Calculated properties

We ran PBE0-D3(BJ)//ωB97X-D3(BJ) on the gas-phase ion-pair formation e⁻ + Pt(CO)3(py) → Pt(CO)3⁻ + pyridine⁺ + e⁻ (py: pyridine) (remark: not checked against measurements) and found that its thermochemical reaction threshold ΔE(0 K) is 7.87 eV. We ran CCSD(T)//ωB97X-D3(BJ) on the gas-phase ion-pair formation e⁻ + TaF4(OH) → TaF3(OH)⁺ + F⁻ + e⁻ (remark: not checked against measurements) and found that its thermochemical reaction threshold ΔE(0 K) is 9.68 eV. We ran ωB97M-V//ωB97X-D3(BJ) on the gas-phase dissociative ionization e⁻ + TaCl4(NiPr2) → TaCl4 + NiPr2⁺ (rearranged) + 2 e⁻ (remark: not checked against measurements) and found that its thermochemical reaction threshold ΔE(0 K) is 7.79 eV. When the formation of the BCl(NiPr2)⁺/Cl⁻ ion pair in electron collisions with free BCl2(NiPr2) molecules is calculated with r2SCAN-D4//ωB97X-D3(BJ) (remark: not checked against measurements), the thermochemical reaction threshold ΔE(0 K) is 7.31 eV. When the gas-phase dissociative ionization e⁻ + Co(CO)(NO)(NMe3) → Co(CO)(NO)⁺ + NMe3 + 2 e⁻ is calculated with ωB97M-V//ωB97X-D3(BJ) (remark: not checked against measurements; spin-contaminated), the thermochemical reaction threshold ΔE(0 K) is 8.44 eV. When the gas-phase dissociative electron attachment e⁻ + WCl5(OSiMe3) → WCl5 + OSiMe3⁻ is calculated with r2SCAN-D4//ωB97X-D3(BJ) (remark: not checked against measurements), the thermochemical reaction threshold ΔE(0 K) is 0.91 eV. We ran PBE0-D3(BJ)//ωB97X-D3(BJ) on the gas-phase dissociative ionization e⁻ + SeH(OSiMe3) → SeH⁺ + OSiMe3 + 2 e⁻ (remark: not checked against measurements) and found that its thermochemical reaction threshold ΔE(0 K) is 12.37 eV. When Sc(t-C4H9)Cl2(g) + e⁻ → ScCl2(g) + t-C4H9⁻(g) is calculated with CCSD(T)//ωB97X-D3(BJ) (remark: not checked against measurements), the thermochemical reaction threshold ΔE(0 K) is 3.07 eV.